First-principles data

Crystal	Space group	Case	Method	Remark	Result
hydroxylated monoclinic ZrO2(-111), with 4.5 bridging OH per nm²	-	H2O adsorbed on a full inhibitor layer of acetic acid (bound by AcOH + OH* → C2H3O2* + H2O; 4.5 per nm²), 1.33 nm² cell	transition-state theory on r2SCAN+rVV10	this method missed its lab check on layers' densities and losses	Arrhenius E$_{des}$ for intact molecular desorption at 250 °C 1.12 eV; log10 of the pre-exponential factor for molecular desorption in s⁻¹ at 250 °C 16.4; log10 of the rate coefficient for molecular desorption in s⁻¹ at 150 °C 3.1; log10 of the rate coefficient for molecular desorption in s⁻¹ at 250 °C 5.6; log10 of the rate coefficient for molecular desorption in s⁻¹ at 350 °C 7.3; log10 of the rate coefficient for molecular desorption in s⁻¹ at 450 °C 8.6
formation of adsorbed 1,3-cyclohexadiene and O* from cyclo[CH(O)CH$_{2}$CH$_{2}$CHCHCH]* on Ru(10$\bar{1}$1)	-	chd: 1,3-cyclohexadiene	r2SCAN+rVV10//rev-vdW-DF2	not checked against measurements	surface reaction energy ΔE, each adsorbate in its own cell -1.07 eV
amorphous SiO2 with 4.1 OH per nm²	-	reaction O-H* + MoO2Cl2 → O-MoO2Cl* + HCl at a full inhibitor layer of pinacolborane (bound by HBpin + H* → BC6H12O2* + H2; 2.8 per nm²), 1.45 nm² cell, gas at 10 Pa	transition-state theory on ωB97M-V//r2SCAN+rVV10	not checked against measurements; one patch of a glass that a learned potential made; the reference layer relaxed to a lower form; the slab has a lower form; with estimated vibrations	Arrhenius E$_{a}$ of the reaction from the adsorbed state at 400 °C 1.56 eV; log10 of the first-order rate constant for reaction of the adsorbed species, in s⁻¹, at 400 °C 0.7; lg(k$_{rev}$/s⁻¹), T = 400 °C 11.4; log10 of the reactive uptake coefficient at 400 °C -13.0
amorphous In-Ga oxide (In:Ga = 1:1)	-	O atom (bonded to 1 In and 3 Ga at 1.88 to 2.27 Å), defect-free, quenched sample 2	LAK on r2SCAN geometries	such values missed their lab check; a learned potential made the glass	oxygen-17 quadrupolar coupling C_Q -2.72 MHz
amorphous WO$_{3}$ slab with a surface OH density of 4.1 per nm², modeling the native oxide on tungsten	-	reaction Hf(MeCp)2Me(OMe) → Hf(MeCp)2(OMe)* + Me* (Hf(MeCp)2Me(OMe) = methoxo(methyl)bis(methylcyclopentadienyl)hafnium), surface cell area 1.46 nm², p = 10 Pa	transition-state theory on HSE06-D3(BJ)//r2SCAN+rVV10	r2SCAN+rVV10 missed its lab check on sticking probabilities; a lower path may exist; one patch of a glass that a learned potential made; with estimated vibrations	log10 of the first-order rate constant for reaction of the adsorbed species, in s⁻¹, at 250 °C -0.2
CoSi$_{2}$	Fm$\bar{3}$m, no. 225	Sn interstitial defect	DFT-r2SCAN	not checked against measurements; may not be converged with the cell's size	ΔE$_{f}$ relative to the most stable Sn site (Co-rich limit set by E$_{f}$ = 0 for a native defect) 4.06 eV; ΔE$_{f}$ relative to the most stable Sn site (Si-rich limit set by E$_{f}$ = 0 for a native defect) 3.59 eV; formation energy relative to the most stable Sn site, at the midpoint of the chemical potential range 3.82 eV
amorphous Al$_{2}$O$_{3}$ surface bearing 7.2 OH groups per nm²	-	reaction WF6 → WF5* + F* at a full inhibitor layer of bis(dimethylamino)dimethylsilane (bound by SiMe2(NMe2)2 + H* → SiC4H12N* + C2H7N; 1.8 per nm²), less one molecule per cell,, surface cell area 1.11 nm², p = 10 Pa	transition-state theory on HSE06-D3(BJ)//r2SCAN+rVV10	not checked against measurements; from a constrained structure, not a true saddle; one patch of a glass that a learned potential made; other bonds change too; the slab has a lower form; the top may be a constrained point on the way into the layer; with estimated vibrations	log10 of the first-order rate constant for reaction of the adsorbed species, in s⁻¹, at 400 °C 7.3
O$_{2}$ molecule at an interstitial site in amorphous InGaZnO with an In:Ga:Zn ratio of 1:3:2	-	at a void-edge site hosting molecular O$_{2}$ (S = 1) at q = 0, neither O coordinated to a metal	HISS	a learned potential made the glass; not checked against measurements, and a related check on crystals missed; one site in one model	(0/-2) thermodynamic transition level below the conduction band edge 1.34 eV; (0/-1) thermodynamic transition level below the conduction band edge 0.99 eV; (-1/-2) thermodynamic transition level below the conduction band edge 1.68 eV
CH$_{2}$NC(CH$_{3}$)NCH$_{2}$ on Ni-terminated δ-Ni$_{2}$Si(100), axes b < a < c	-	-	rev-vdW-DF2	-	net charge of the adsorbed species by Bader analysis -0.90 e; work-function difference between the surface with and without the adsorbate, one adsorbate per 1.05 nm² -0.80 eV; highest-frequency harmonic mode of the adsorbate 3052 cm-1
molybdenite (MoS$_{2}$)	P6$_{3}$/mmc, no. 194	S-site F, 2H polytype, at the measured lattice, charge +1, atom: F with 3 Mo at 2.21 Å and 1 S at 2.80 Å, part of the defect	DFT-r2SCAN	-	F Bader charge q (ground state) -0.71 e
gas-phase reaction Si2H6 → SiH2(SiH3) + H	-	-	ωB97M-V//PBE0-D3(BJ)	-	bond strength as the dissociation enthalpy at T = 298 K 374.2 kJ mol⁻¹; Gibbs free energy of reaction at 298 K and 1 bar 335 kJ mol⁻¹; Gibbs free energy of reaction at 500 K and 1 bar 307 kJ mol⁻¹; Gibbs free energy of reaction at 700 K and 1 bar 279 kJ mol⁻¹
Al-doped m-ZrO$_{2}$ (P21/c), 6.25 cat% Al, with 1.56% compensating O vacancies	-	Zr$_{30}$Al$_{2}$O$_{63}$ SQS supercell, one configuration, matched to the polar phase's (001) plane at 0% biaxial strain, own lowest-energy orientation	DFT-r2SCAN	not checked against measurements	ΔE vs. polar Pca21 film -31.0 meV per formula unit